DFT results

Within HSE06 hybrid DFT, the N_{O}–N_{O} complex in baddeleyite-type HfO2 (charge +1, spin 1/2, on the O site with 3 Hf at a mean 2.08 Å and the O site with 3 Hf at a mean 2.08 Å, about C1 symmetry, nucleus: N with 1 N at 1.36 Å and 2 Hf at 2.10 to 2.19 Å, part of the defect and with the most spin) is found to have a l = 1 component of the spin population in the atom's PAW sphere of 0.394 electrons.
Within PBEsol + spin-orbit coupling + Landauer transport, the Σ11 (77-1)/(-5-57)[1-10] asymmetric tilt grain boundary in fcc Ir (remark: the same calculation in r2SCAN missed its lab check; may not be converged) is found to have a specific resistance (resistance × area) of 0.581 fΩ m², an average electron reflection coefficient, incident from the (77-1) grain of 53.2 %, an average electron reflection coefficient, incident from the (-5-57) grain of 51.3 % and an area-normalised Landauer conductance, G/A of 0.8995 ×10¹⁵ S/m².